lutetium chromium nitride (Lu₂Cr₇N₉) [P3̄m1, No. 164]; HSE06; calculated direct gap Eg^dir: 2.37 eV; density: 7.93 g/cc; decomposition energy ΔEd (compound minus competing phases): 73 meV atom⁻¹
Ag3(HSeO4)(SeO4) [P1]; HSE06; calculated direct gap Eg^dir: 2.85 eV
potassium thulium antimonide (K₃TmSb₂) [Ibam, No. 72]; HSE06 (remark: 4f levels left out); calculated direct gap Eg^dir: 1.66 eV; calculated band gap in the presence of spin-orbit coupling: 1.62 eV
Ca5(BO3)3F [Cm]; HSE06; calculated direct gap Eg^dir: 6.04 eV
niobium vanadium oxide (NbV₃O₁₀) [P4̄m2, No. 115]; HSE06; calculated direct gap Eg^dir: 2.61 eV
YCF₇ [P2₁, No. 4]; r²SCAN+rVV10; calculated direct gap Eg^dir: 8.45 eV
LuCr2Mo5O12 [R3]; r²SCAN+U; calculated direct gap Eg^dir: 2.51 eV
Sn₂B₂O₇ [C2/m, No. 12]; r2SCAN; calculated direct gap Eg^dir: 2.91 eV
Cs-Au-Hg-Bi compound Cs₅Au₅HgBi₄ [P2/m, No. 10]; HSE06; calculated direct gap Eg^dir: 1.53 eV; calculated band gap in the presence of spin-orbit coupling: 1.29 eV
Ba2Sr2BeO5 [P212121]; r²SCAN+rVV10; calculated direct gap Eg^dir: 3.74 eV
LiCuMgSiS₄ [I4̄, No. 82]; HSE06; calculated direct gap Eg^dir: 3.71 eV
Ge₂C [C2/m, No. 12]; r2SCAN; calculated direct gap Eg^dir: 0.11 eV